crystal & symmetry & theory & remark & result \\
\hline
triclinic BaZrNbSe$_{5}$ & No. 2 & r²SCAN & the magnetic order is undecided & maximum local magnetic moment 0.11 μ_B; μ$_{0M}$ 0.01 T; magnitude of the spin polarisation of the Fermi-level density of states 15 %; energetic preference for ferromagnetism over the lowest-lying alternative ordering 2 meV per magnetic atom \\
orthorhombic HfMoMn & No. 74 & r²SCAN & - & maximum local magnetic moment 2.53 μ_B; μ$_{0M}$ 0.00 T; magnitude of the spin polarisation of the Fermi-level density of states 0.00 %; energetic preference for ferromagnetism over the lowest-lying alternative ordering -64 meV per magnetic atom \\
monoclinic MnCuZnP$_{2}$ & No. 4 & r2SCAN+rVV10 & - & maximum local magnetic moment 3.41 μ_B; μ$_{0M}$ 0.00 T; magnitude of the spin polarisation of the Fermi-level density of states 0.00 %; energetic preference for ferromagnetism over the lowest-lying alternative ordering -32 meV per magnetic atom \\
orthorhombic Ba$_{3}$GaTiN$_{4}$ & No. 63 & r²SCAN & the magnetic order is undecided & maximum local magnetic moment 0.04 μ_B; μ$_{0M}$ 0.04 T; magnitude of the spin polarisation of the Fermi-level density of states 10 % \\
monoclinic MoTcO$_{5}$ & No. 5 & r2SCAN+U & - & maximum local magnetic moment 0.55 μ_B; μ$_{0M}$ 0.00 T \\
orthorhombic YV$_{5}$Co$_{3}$ & No. 51 & r²SCAN & - & maximum local magnetic moment 1.73 μ_B; μ$_{0M}$ 0.18 T; magnitude of the spin polarisation of the Fermi-level density of states 18 %; energetic preference for ferromagnetism over the lowest-lying alternative ordering -7 meV per magnetic atom \\
monoclinic CuCo$_{3}$O$_{4}$ & No. 12 & r2SCAN+U & - & maximum local magnetic moment 2.55 μ_B; energetic preference for ferromagnetism over the lowest-lying alternative ordering -32 meV per magnetic atom \\
SrCo2NbN3 & Cmcm & r²SCAN & the magnetic order is undecided & maximum local magnetic moment 2.08 μ_B; μ$_{0M}$ 0.46 T; magnitude of the spin polarisation of the Fermi-level density of states 35 %; energetic preference for ferromagnetism over the lowest-lying alternative ordering 0.0 meV per magnetic atom \\